Computed values

[DFT (PBEsol)] CaRh2Al2 in P4/nmm, (100) surface, 8.5 Å film: work function Φ = 4.04 eV
[r²SCAN+SOC] Nb5C2 in C2/c, (110) slab, 10.0 Å film: work function Φ = 3.86 eV
[SOGGA] TiSiSb in P4/nmm, (100) slab, 9.0 Å film: work function Φ = 4.28 eV
[HSE06 hybrid DFT] NbWMo2C2 in P21, (001) surface, 6.1 Å film: work function Φ = 3.85 eV
[rev-vdW-DF2] Ti5NbAl6 in Immm, (001) slab, 5.9 Å film: work function Φ = 4.21 eV
[DFT (PBEsol)] Ca2BiAs in P4/mmm, (110) slab, 5.0 Å film: work function Φ = 3.59 eV
[r²SCAN+rVV10] FeCo4Ni4 in I4/mmm, (001) surface, 5.2 Å film: work function Φ = 4.72 eV
[HSE06 hybrid DFT] CoNi in Pnma, (001) slab, 9.9 Å film (remark: doubtful): work function Φ = 4.26 eV
[r²SCAN+SOC] Au3CuIn in P2_1/c, (001) slab, 8.3 Å film: work function Φ = 4.55 eV
[DFT (PBEsol)] RhPt5 in P4/mmm, (110) surface, 3.9 Å film: work function Φ = 5.79 eV
[DFT-LDA] V4NiGa in Cmmm, (010) slab, 18.6 Å film: work function Φ = 5.52 eV
[r2SCAN meta-GGA] TiIrPdCu in F-43m, (110) surface, 4.3 Å film (remark: doubtful: the cells may differ in a second way, such as a distortion that only some of them made, so their differences needn't come from the stated change): work function Φ = 4.57 eV
[DFT (PBEsol)] YWO4 in C2/c, (010) slab, 16.4 Å film: work function Φ = 3.57 eV
[HSEsol] MgSc2B6 in P6/mmm, (10-10) surface, 18.6 Å film (remark: doubtful): work function Φ = 3.85 eV
[DFT (PBEsol)] CaCoNi2Ga4 in R-3m, (11-20) slab, 6.0 Å film: work function Φ = 4.26 eV
[HISS] V3Cr5 in P4/mmm, (110) slab, 8.1 Å film: work function Φ = 4.86 eV
[r²SCAN+rVV10] RuIr in P-3m1, (10-10) surface, 7.0 Å film: work function Φ = 5.22 eV
[DFT (PBEsol)] TiW2AgAl5 in Fmm2, (010) surface, 20.2 Å film: work function Φ = 4.48 eV
[r2SCAN meta-GGA] Hf4NbC5 in I4/m, (100) slab, 7.2 Å film: work function Φ = 3.22 eV
[DFT (PBEsol)] Nb2WMo in F-43m, (110) slab, 9.0 Å film: work function Φ = 4.58 eV
[DFT (PBEsol)] LuFe4Ge2 in P4_2/mnm, (100) slab, 7.0 Å film: work function Φ = 4.66 eV
[r2SCAN meta-GGA] CaBe2Ge2-type ThCo2P2, (100) slab, 8.0 Å film (remark: doubtful): work function Φ = 3.90 eV
[r²SCAN+D3(BJ)-ATM] Sr2TaO4 in I4/mmm, (100) surface, 6.0 Å film: work function Φ = 2.58 eV
[optB88-vdW] TiTaMoRh in F-43m, (110) slab, 8.8 Å film: work function Φ = 4.39 eV